Calculations on SrLa₇ (Immm) with MS1 yield a density of states within about 0.2 eV of the Fermi level of 1.559 states/eV per atom.
With HSE06+D3(BJ), we obtain for a 2D sheet of HfTe (P4/nmm) (1 layer) a density of states within about 0.2 eV of the Fermi level of 0.672 states/eV per atom.
With HSE06 hybrid DFT, we obtain for a (001)-oriented surface of NiSbTe (P2₁3) (6.3 Å film) a density of states within about 0.2 eV of the Fermi level of 0.627 states/eV per atom.
With HSE06 hybrid DFT, we obtain for AgIn (P2₁/m) a density of states within about 0.2 eV of the Fermi level of 0.269 states/eV per atom and a mean Fermi velocity of 11.90 10⁵ m/s.
With SG4, we obtain for a (0001)-oriented surface of Ag₃Cu (P6₃/mmc) (9.1 Å film) a density of states within about 0.2 eV of the Fermi level of 0.222 states/eV per atom.
With vdW-DF2, we obtain for a (010)-oriented surface of La₄AuBr₅ (C2/m) (4.1 Å film) a density of states within about 0.2 eV of the Fermi level of 0.645 states/eV per atom.
With HSE03, we obtain for a (101)-oriented surface of tetragonal triuranium silicide (7.3 Å film) a density of states within about 0.2 eV of the Fermi level of 1.476 states/eV per atom.
With DFT (PBEsol), we obtain for a (100)-oriented surface of Ca₂Sc₂Sb₂P (I4/mmm) (9.7 Å film) a density of states within about 0.2 eV of the Fermi level of 0.720 states/eV per atom.
Calculations on a (112̄0)-oriented surface of Ti₄SiC₂Sb (P6̄m2) (4.7 Å film) with optPBE-vdW yield a density of states within about 0.2 eV of the Fermi level of 0.666 states/eV per atom.
Calculations on a (110)-oriented surface of Ca₄Mg (P4̄2₁c) (9.9 Å film) with HSE06 hybrid DFT (remark: doubtful) yield a density of states within about 0.2 eV of the Fermi level of 0.817 states/eV per atom.
Calculations on a (112̄0)-oriented surface of Ta₂Mo₂CN (P3̄m1) (9.3 Å film) with optB88-vdW yield a density of states within about 0.2 eV of the Fermi level of 0.607 states/eV per atom.
Calculations on a (010) film of Ba4Ag2N (about 12 Å thick (on the ordered crystal's own axes), with Ca for the outermost Ba) with GAM yield a density of states within about 0.2 eV of the Fermi level of 0.872 states/eV per atom.
With DFT (PBEsol), we obtain for the (110) surface of Ag6ZnSn2 (Immm) (11.4 Å film) a density of states within about 0.2 eV of the Fermi level of 0.373 states/eV per atom.
With DFT (PBEsol), we obtain for a (100) film of Ti2Pd2In (about 11 Å thick (on the ordered crystal's own axes)) (remark: doubtful: the cells may be in different spin or electronic states, so their differences needn't come from the stated change) a density of states within about 0.2 eV of the Fermi level of 1.241 states/eV per atom.
With TASK, we obtain for HfZr₅Ru₄ (P4/mmm) a density of states within about 0.2 eV of the Fermi level of 0.445 states/eV per atom.
Calculations on a (110)-oriented surface of MgHfZrZn (P4mm) (6.5 Å film) with DFT (PBEsol) yield a density of states within about 0.2 eV of the Fermi level of 1.107 states/eV per atom.
Calculations on a (100)-oriented surface of SrMg₂In₆ (Immm) (4.4 Å film) with r2SCAN meta-GGA yield a density of states within about 0.2 eV of the Fermi level of 0.300 states/eV per atom.
With TM, we obtain for a (110)-oriented surface of NbNi₂Al₃ (P4/mmm) (6.0 Å film) a density of states within about 0.2 eV of the Fermi level of 0.652 states/eV per atom.
With HSE06 hybrid DFT, we obtain for a (101)-oriented surface of Ta₅RhPt₄ (P4/mmm) (5.5 Å film) a density of states within about 0.2 eV of the Fermi level of 0.525 states/eV per atom.
With HSE06 hybrid DFT, we obtain for MgTm (Pm-3m) a density of states within about 0.2 eV of the Fermi level of 2.716 states/eV per atom, a spin polarisation near the Fermi level of -75.48 % and a largest spin moment on one atom of 1.537 μB.
Calculations on a (101̄0)-oriented surface of ScCuGe (P6̄2m) (22.3 Å film) with DFT (PBEsol) yield a density of states within about 0.2 eV of the Fermi level of 0.261 states/eV per atom.
Calculations on a (100)-oriented surface of MoRh₄Pt₄ (I4/mmm) (16.3 Å film) with DFT-LDA yield a density of states within about 0.2 eV of the Fermi level of 1.209 states/eV per atom.
With r2SCAN+SOC, we obtain for a (112̄0)-oriented surface of NbW₄Mo (P3m1) (4.5 Å film) a density of states within about 0.2 eV of the Fermi level of 1.043 states/eV per atom.
With DFT (PBEsol), we obtain for a (100)-oriented surface of Ru₂AlP (Cmcm) (6.1 Å film) (remark: doubtful) a density of states within about 0.2 eV of the Fermi level of 0.665 states/eV per atom.